Simulation summary

PBEsol on HSE06 geometries gives Fe on Ga's site next to S on N's site in wurtzite GaN (space group P63mc) (charge +1, spin 5/2, about C3v symmetry, nucleus: Fe with 3 N at 1.93 Å and 1 S at 2.29 Å, part of the defect and with the most spin) (remark: transition-metal guests' couplings missed their lab check; the orbital term is left out, and may be large) an isotropic ⁵⁷Fe hyperfine coupling a of -3.90 MHz and an axial ⁵⁷Fe hyperfine coupling b (A∥ = a + 2b) of -0.13 MHz.